Simulation summary

compound, symmetry, method, remark, formation energy referenced to the C2/m phases of Ba3In2As4 and Ba3In2P4 [meV atom⁻¹]
monoclinic AsBa3In2P3, "Cm, #8", LDA, doubtful: it includes the strain energy of another functional's geometry, 11.67